{"formula": "Rb2Sb2STe2Se", "sg": "P1", "xc": "TASK", "remark": "doubtful", "direction-averaged hole mass m_h (harmonic mean) [m_e]": 1.788}
{"formula": "C49 Ge2Hf", "case": "+0.75% (001) biaxial strain", "xc": "LDA", "DOS near E_F (about ±0.2 eV) [states/eV per atom]": 0.287}
{"formula": "Al2CaTe4", "sg": "#97", "xc": "PBEsol", "average volume per atom [Å3/atom]": 30}
{"formula": "AlCNbTi", "sg": "#164", "xc": "PET-MAD-S 1.6 (machine-learned potential)", "E_form [eV per atom]": -0.7}
{"formula": "ordered Mg0.25Hg0.5Zn0.25S", "sg": "#121", "xc": "HSE06", "calculated minimum direct band gap [eV]": 1.827}
{"formula": "Al5As3NP", "sg": "#8", "xc": "PBEsol", "remark": "doubtful", "average electron effective mass [m_e]": 0.40}
{"formula": "BeS2Se2Zn3", "sg": "#38", "xc": "r²SCAN", "lowest Γ-point phonon frequency excluding acoustic modes (imaginary reported as negative) [1/cm]": 64.02, "mean clamped-ion dielectric constant": 5.737, "direction-averaged n(0)": 2.395}
{"formula": "S5SeSn3", "sg": "#157", "case": "+1.5% (0001) biaxial strain", "xc": "rVV10", "energy difference ΔE with respect to the unstrained lattice [meV atom⁻¹]": 4.019, "avg. in-plane stress (+ = tension) [GPa]": 1.736}
{"formula": "Li3PTe4", "sg": "P-43m", "xc": "r²SCAN", "average volume per atom [Å3/atom]": 39}
{"formula": "AgAl2Au2Sr", "sg": "#164", "xc": "OFR2", "E_form [eV per atom]": -0.5}
{"formula": "K2Mg3P4Si", "sg": "#21", "xc": "HSE06", "calculated band-gap energy [eV]": 2.0}
{"formula": "rock-salt InTe", "case": "+2.4% (111) biaxial strain, out-of-plane dimension fixed", "xc": "HSE06", "remark": "doubtful: the k-mesh, or the interpolation on it, may be too coarse", "DOS near E_F (about ±0.2 eV) [states/eV per atom]": 0.486, "mean Fermi speed [10⁵ m/s]": 9.306}